DFT results

With r2SCAN, we obtain for Nb13Au3 (Pmmm, orthorhombic) a R(450 nm) of 63 %, a R(550 nm) of 65 %, a R(633 nm) of 66 % and a R(650 nm) of 66 %.